* TaNb2Mn3 intermetallic (space group P4/mmm): PBEsol lowest optical phonon at the zone centre (negative if imaginary) 87.50 cm⁻¹
* Ti3Pd7 intermetallic (space group C2/m): PBEsol lowest optical phonon at the zone centre (negative if imaginary) 85.54 cm⁻¹